Calculated properties

compound; symmetry; theory; remark; result
AlMgH₅; C222₁, No. 20; r2SCAN shifted to the HSE06 gap; -; "real part of the refractive index for E ∥ a at 589 nm 1.98; n (E ∥ b, λ = 589 nm) 2.04; refractive index along the c axis at 589 nm 1.99"
C8H20Cl3NPd; Immm; r2SCAN+rVV10; -; average electron effective mass 19.00 m_0
Ti₂MgSi₄O₁₂; P1, No. 1; r2SCAN+U shifted to the HSE06 gap; -; "computed blueshift of the absorption onset from the bandgap 0.02 eV; direct absorption onset at α = 10 μm⁻¹ 6.45 eV; 589 nm absorption coefficient due to k-conserving transitions 0.00 per μm; ideal solar cell efficiency for a 0.5 μm thick absorber with direct absorption only 5.2 %"
K₂SiTe₃O₁₂; R-3m, No. 166; DFT-r2SCAN; -; energy spacing of the two uppermost valence bands 0.22 eV
GaK₂RbI₄; P2/m, No. 10; r2SCAN+rVV10; -; volume per atom 42 Å^3/atom
Ga₂Zn₂Ba₃; C2/m, No. 12; DFT-r2SCAN; -; "shear modulus 8.4 GPa; Young's modulus of elasticity 22.5 GPa; Poisson coefficient 0.35; density 5.00 g/cm³; hydrostatic bulk modulus 23.0 GPa; universal anisotropy 2.3"
Sr2Rh2Sn; C2/c; DFT-r2SCAN; metallic, and in good metals electrons carry most of the heat; "bulk/shear modulus ratio 2.29; longitudinal wave speed c_L 3.95 km/s; speed of sound (transverse waves) 2.08 km/s; average speed of sound 2.32 km/s; Debye temperature θ_D 238 K; theoretical minimum κ_L 0.53 W/mK"
ReEu₂CaO₆; P2₁/c, No. 14; DFT-r2SCAN; -; "unsigned on-site spin magnetic moment (Eu, w/ SOC) 6.40 Bohr magnetons; unsigned on-site spin magnetic moment (Re, w/ SOC) 0.82 Bohr magnetons; net spin moment with SOC 14.90 μB per formula unit"